First-principles data

Fe3 Ni1 (P4_2/mmc, #131)
functional: r2SCAN meta-GGA
net magnetization: 2.33 μB/atom